First-principles data

Crystal	Symmetry	System	Functional	Calculated VBM–CBM gap [eV]	experimental value
tetragonal FeCoPd2	I4/mmm	(100) surface plane, 3.7 Å film	DFT (LDA)	0.00	-
monoclinic CdPb5S6	C2/m	-	hybrid DFT (HSE06)	1.34	-
orthorhombic ordered Cs0.5Rb1.5GeCl3Br	Amm2	-	GW (G₀W₀@PBE)	2.68	-
orthorhombic TiIr	Cmcm	(010) surface plane, 8.2 Å film	DFT (r2SCAN)	0.00	bulk TiIr (phase not stated): band gap 0 eV (a metal, no gap)
Ti2VN3	P21/m	(010) surface, 8.8 Å film	MGGAC	0.00	-
YScAu2Ga2	-	thin film exposing the (11-20) face, about 9 Å thick, with Cu for the outermost Au	HISS+SOC	0.00	-
orthorhombic Zr2BN	Cmcm	-	DFT (PBEsol)	0.00	-
monoclinic AuAsTe	C2/m	(100) surface plane, 11.9 Å film	optB86b-vdW	0.00	-